According to r2SCAN+rVV10, the Cu_{i} defect in triclinic ordered GeSe0.25S0.75 (P-1) (an ordered alloy) has a minimum Cu–S interatomic distance in charge state +1 of 2.29 Å and a minimum Cu–S interatomic distance in charge state -1 of 2.28 Å.

According to HSE06, the Cu_{i} defect in cubic ordered ZnSe0.25S0.75 (P-43m) (an ordered alloy) has a minimum Cu–S interatomic distance in charge state +1 of 2.34 Å.

At the r2SCAN+rVV10 level, the Cu_{Hf} defect in CdI2-type HfS2 shows a minimum Cu–S interatomic distance in charge state -3 of 2.27 Å and a Δr(Cu) from the lattice site, q = -3 of 0.80 Å.